La$_{6}$AsP$_{3}$Se$_{2}$ (C2) by SevenNet-0 (machine-learned potential) -> Voigt–Reuss–Hill shear modulus 29.20 GPa, isotropic Young's modulus in the Voigt–Reuss–Hill (VRH) scheme 76.65 GPa, largest normal-mode wavenumber at the simulation cell's Brillouin-zone center 250.6 1/cm, energy of mixing ΔE$_{mix}$ (reference states: La$_{3}$As$_{2}$Se and La$_{3}$P$_{2}$Se, both in space group Immm) 0.607 meV/atom, Poisson's ratio ν$_{H}$ in the Hill approximation 0.312, aggregate compressional wave velocity V$_{P}$ 4.349 km s⁻¹
Al$_{4}$GeSb$_{2}$Te (I$\bar{4}$2m) by MACE-MPA-0 (machine-learned potential) -> Voigt–Reuss–Hill shear modulus 23.86 GPa, isotropic Young's modulus in the Voigt–Reuss–Hill (VRH) scheme 62.15 GPa, C$_{11}$ 73.87 GPa, C$_{12}$ 41.91 GPa, C$_{13}$ 41.52 GPa, C$_{33}$ 73.98 GPa
In$_{3}$Al$_{4}$P$_{7}$ (R3m) by PET-OMAD-S (machine-learned potential) -> Voigt–Reuss–Hill shear modulus 34.89 GPa, isotropic Young's modulus in the Voigt–Reuss–Hill (VRH) scheme 90.53 GPa, C$_{11}$ 127.6 GPa, C$_{12}$ 51.31 GPa, C$_{13}$ 42.70 GPa, C$_{33}$ 141.0 GPa
SrPtO$_{3}$ (Cmcm) by DFT-r2SCAN -> Voigt–Reuss–Hill shear modulus 76.30 GPa, isotropic Young's modulus in the Voigt–Reuss–Hill (VRH) scheme 197.9 GPa, Poisson's ratio ν$_{H}$ in the Hill approximation 0.297, aggregate compressional wave velocity V$_{P}$ 5.495 km s⁻¹, S-wave velocity of the polycrystalline material 2.952 km s⁻¹
CsKScBiTe4 (P2/m) by PET-MAD-S 1.6 (machine-learned potential) -> Voigt–Reuss–Hill shear modulus 17.24 GPa, isotropic Young's modulus in the Voigt–Reuss–Hill (VRH) scheme 43.25 GPa, largest normal-mode wavenumber at the simulation cell's Brillouin-zone center 198.9 1/cm, energy of mixing ΔE$_{mix}$ (reference states: K$_{2}$ScBiTe$_{4}$ and Cs$_{2}$ScBiTe$_{4}$, both in space group P2/m) 0.553 meV/atom, Poisson's ratio ν$_{H}$ in the Hill approximation 0.255, aggregate compressional wave velocity V$_{P}$ 3.150 km s⁻¹
K$_{2}$MgGeSe$_{2}$S$_{2}$ (C2) by PET-MAD-S 1.6 (machine-learned potential) -> Voigt–Reuss–Hill shear modulus 15.36 GPa, isotropic Young's modulus in the Voigt–Reuss–Hill (VRH) scheme 38.48 GPa, largest normal-mode wavenumber at the simulation cell's Brillouin-zone center 373.5 1/cm, energy of mixing ΔE$_{mix}$ (reference states: K$_{2}$MgGeSe$_{4}$ and K$_{2}$MgGeS$_{4}$, both in space group I$\bar{4}$2m) 4.842 meV/atom, Poisson's ratio ν$_{H}$ in the Hill approximation 0.252, aggregate compressional wave velocity V$_{P}$ 3.794 km s⁻¹
Hg2Ge2P3As (C2) by PET-MAD-S 1.6 (machine-learned potential) -> Voigt–Reuss–Hill shear modulus 34.02 GPa, isotropic Young's modulus in the Voigt–Reuss–Hill (VRH) scheme 87.71 GPa, Poisson's ratio ν$_{H}$ in the Hill approximation 0.289, aggregate compressional wave velocity V$_{P}$ 4.228 km s⁻¹, S-wave velocity of the polycrystalline material 2.302 km s⁻¹, Debye temperature (elastic) 268.5 K
MgZn$_{2}$S$_{3}$ (P$\bar{3}$m1) by DFT-PBEsol -> Voigt–Reuss–Hill shear modulus 51.48 GPa, isotropic Young's modulus in the Voigt–Reuss–Hill (VRH) scheme 130.2 GPa, C$_{11}$ 163.8 GPa, C$_{12}$ 59.16 GPa, C$_{13}$ 54.10 GPa
TiTaW$_{6}$ (Amm2) by SevenNet-0 (machine-learned potential) -> Voigt–Reuss–Hill shear modulus 43.21 GPa, isotropic Young's modulus in the Voigt–Reuss–Hill (VRH) scheme 122.8 GPa, Poisson's ratio ν$_{H}$ in the Hill approximation 0.421, aggregate compressional wave velocity V$_{P}$ 4.339 km s⁻¹, S-wave velocity of the polycrystalline material 1.599 km s⁻¹, Debye temperature (elastic) 212.9 K
MgBeAsH (P3m1) by DFT-PBEsol -> Voigt–Reuss–Hill shear modulus 38.75 GPa, isotropic Young's modulus in the Voigt–Reuss–Hill (VRH) scheme 98.07 GPa, C$_{11}$ 150.0 GPa, C$_{12}$ 68.97 GPa, C$_{13}$ 28.08 GPa, C$_{33}$ 102.3 GPa
Ti$_{2}$VMo$_{9}$ (Immm) by PET-MAD-S 1.6 (machine-learned potential) -> Voigt–Reuss–Hill shear modulus 75.32 GPa, isotropic Young's modulus in the Voigt–Reuss–Hill (VRH) scheme 197.6 GPa, largest normal-mode wavenumber at the simulation cell's Brillouin-zone center 273.9 1/cm, energy of mixing ΔE$_{mix}$ (reference states: VMo$_{3}$ and TiMo$_{3}$, both in space group Fm$\bar{3}$m) -2.410 meV/atom, Poisson's ratio ν$_{H}$ in the Hill approximation 0.312, aggregate compressional wave velocity V$_{P}$ 5.519 km s⁻¹
Mg3HgO4 (P-6m2) by BEEF-vdW -> Voigt–Reuss–Hill shear modulus 20.58 GPa, isotropic Young's modulus in the Voigt–Reuss–Hill (VRH) scheme 57.72 GPa, C$_{11}$ 141.5 GPa, C$_{12}$ 128.7 GPa, C$_{13}$ 67.16 GPa, C$_{33}$ 113.5 GPa
ordered Mg$_{2}$Si$_{0.5}$Ge$_{0.5}$O$_{4}$ (F$\bar{4}$3m) by rigid-ion Morse (force field) -> Voigt–Reuss–Hill shear modulus 89.30 GPa, isotropic Young's modulus in the Voigt–Reuss–Hill (VRH) scheme 228.8 GPa, C$_{11}$ 272.2 GPa, C$_{12}$ 125.4 GPa, C$_{44}$ 101.8 GPa, Poisson's ratio ν$_{H}$ in the Hill approximation 0.281
Zn$_{3}$S$_{2}$Te (Imm2) by PET-OMAD-S (machine-learned potential) -> Voigt–Reuss–Hill shear modulus 30.04 GPa, isotropic Young's modulus in the Voigt–Reuss–Hill (VRH) scheme 77.98 GPa, Poisson's ratio ν$_{H}$ in the Hill approximation 0.298, aggregate compressional wave velocity V$_{P}$ 4.605 km s⁻¹, S-wave velocity of the polycrystalline material 2.471 km s⁻¹, Debye temperature (elastic) 294.0 K
TiCuAl$_{6}$ (Cmmm) by PET-OMAD-S (machine-learned potential) -> Voigt–Reuss–Hill shear modulus 19.32 GPa, isotropic Young's modulus in the Voigt–Reuss–Hill (VRH) scheme 54.06 GPa, Poisson's ratio ν$_{H}$ in the Hill approximation 0.399, aggregate compressional wave velocity V$_{P}$ 5.593 km s⁻¹, S-wave velocity of the polycrystalline material 2.296 km s⁻¹, Debye temperature (elastic) 310.5 K
Li5TlO4 (P2/m) by DFT-PBEsol -> Voigt–Reuss–Hill shear modulus 44.82 GPa, isotropic Young's modulus in the Voigt–Reuss–Hill (VRH) scheme 115.3 GPa, Poisson's ratio ν$_{H}$ in the Hill approximation 0.287, aggregate compressional wave velocity V$_{P}$ 5.374 km s⁻¹, S-wave velocity of the polycrystalline material 2.939 km s⁻¹